First-principles data

[HSE06] alpha-Al2O3 (R-3c, no. 167), carbon replacing oxygen adjacent to yttrium replacing aluminum (C_{O}–Y_{Al}), charge +1, spin 1/2, about C1 symmetry, nucleus: O with 3 Al at 1.83 to 2.12 Å and 1 Y at 2.22 Å, 2.57 Å from the atom with the most spin (remark: a lower, rearranged state exists): ¹⁷O A_iso = -16.1 MHz, ¹⁷O dipolar hyperfine coupling T (A∥ = a_iso + 2T) = -7.12 MHz, e²qQ/h for ¹⁷O = 2.78 MHz, η = 0.30, integrated spin magnetization in the atom's Voronoi volume = 0.045 electrons, net s-electron spin within the atom's projector augmented-wave sphere = 0.002 electrons
[r2SCAN on HSE06 geometries] monoclinic HfO2, indium replacing hafnium adjacent to scandium replacing hafnium (In_{Hf}–Sc_{Hf}), charge -1, spin 1/2, about C1 symmetry, nucleus: O with 2 Hf at 2.02 to 2.09 Å and 1 In at 2.10 Å, 2.67 Å from the atom with the most spin (remark: a lower, rearranged state exists; in a test radical the isotropic part was over 25% off the all-electron value): ¹⁷O A_iso = -7.30 MHz, ¹⁷O dipolar hyperfine coupling T (A∥ = a_iso + 2T) = -5.69 MHz
[PBEsol on HSE06 geometries] baddeleyite (ZrO2), scandium replacing zirconium (Sc_{Zr}), charge 0, spin 1/2, about C1 symmetry, nucleus: O with 2 Zr at 2.02 to 2.05 Å and 1 Sc at 2.15 Å, 2.74 Å from the atom with the most spin (remark: a lower, rearranged state exists): ¹⁷O A_iso = -3.16 MHz, ¹⁷O dipolar hyperfine coupling T (A∥ = a_iso + 2T) = -9.59 MHz, e²qQ/h for ¹⁷O = 1.05 MHz, integrated spin magnetization in the atom's Voronoi volume = 0.061 electrons
[DD-PBE0 on HSE06 geometries] HfZrO4 (Pc), Co on Hf's site, polar orthorhombic phase, Hf and Zr in alternate (001) planes, charge -3, spin 1, about C1 symmetry, nucleus: O with 1 Hf at 1.98 Å, 1 Zr at 2.04 Å and 1 Co at 2.09 Å, 2.09 Å from the atom with the most spin: ¹⁷O A_iso = -13.1 MHz, ¹⁷O dipolar hyperfine coupling T (A∥ = a_iso + 2T) = -1.98 MHz, e²qQ/h for ¹⁷O = -1.80 MHz, integrated spin magnetization in the atom's Voronoi volume = 0.012 electrons
[DD-PBE0 on HSE06 geometries] α-quartz SiO2 (P3_221, no. 154), tin replacing silicon adjacent to an interstitial lithium atom (Sn_{Si}–Li_{i}), charge 0, spin 1/2, about C1 symmetry, nucleus: O with 2 Si at 1.61 Å, 3.24 Å from the atom with the most spin: ¹⁷O A_iso = -32.6 MHz, ¹⁷O dipolar hyperfine coupling T (A∥ = a_iso + 2T) = -3.47 MHz, e²qQ/h for ¹⁷O = -5.65 MHz, integrated spin magnetization in the atom's Voronoi volume = 0.058 electrons
[r2SCAN on HSE06 geometries] HfSiO4 (I41/amd), Al on Si's site next to Ti on Hf's site, charge 0, spin 1/2, about Cs symmetry, nucleus: O with 1 Si at 1.63 Å, 1 Hf at 2.10 Å and 1 Ti at 2.26 Å, 2.7 Å from the atom with the most spin, mean of 2 alike (remark: in a test radical the isotropic part was over 25% off the all-electron value): ¹⁷O A_iso = -6.01 MHz, ¹⁷O dipolar hyperfine coupling T (A∥ = a_iso + 2T) = -6.17 MHz
[PBEsol on HSE06 geometries] beta-Ga2O3, iron replacing gallium adjacent to zinc replacing gallium (Fe_{Ga}–Zn_{Ga}), charge +1, spin 3/2, on the Ga site with 4 O at a mean 1.84 Å and the Ga site with 6 O at a mean 2.00 Å, about C1 symmetry, nucleus: O with 1 Fe at 1.72 Å, 1 Zn at 2.07 Å and 1 Ga at 2.10 Å, 1.72 Å from the atom with the most spin (remark: the ground state is unsure): ¹⁷O A_iso = -6.68 MHz, ¹⁷O dipolar hyperfine coupling T (A∥ = a_iso + 2T) = 11.1 MHz, e²qQ/h for ¹⁷O = -4.02 MHz, integrated spin magnetization in the atom's Voronoi volume = 0.342 electrons
[PBEsol on HSE06 geometries] MgO (Fm-3m), B on Mg's site next to a vacancy of Mg, charge 0, spin 1/2, about Cs symmetry, nucleus: O with 6 Mg at 2.08 to 2.14 Å, 2.95 Å from the atom with the most spin, mean of 2 alike (remark: HSE06, which gave the structure, may spread the hole too far): ¹⁷O A_iso = -2.04 MHz, ¹⁷O dipolar hyperfine coupling T (A∥ = a_iso + 2T) = -6.96 MHz, e²qQ/h for ¹⁷O = -0.79 MHz, integrated spin magnetization in the atom's Voronoi volume = 0.043 electrons
[PBEsol on HSE06 geometries] cubic Y2O3, silicon replacing yttrium adjacent to an oxygen monovacancy (Si_{Y}–V_{O}), charge +2, spin 1/2, on the Y site with 6 O at a mean 2.28 Å, about C1 symmetry, nucleus: O with 1 Si at 1.68 Å and 3 Y at 2.46 to 2.76 Å, 2.46 Å from the atom with the most spin: ¹⁷O A_iso = -15.0 MHz, ¹⁷O dipolar hyperfine coupling T (A∥ = a_iso + 2T) = -1.78 MHz, e²qQ/h for ¹⁷O = -3.66 MHz, integrated spin magnetization in the atom's Voronoi volume = 0.042 electrons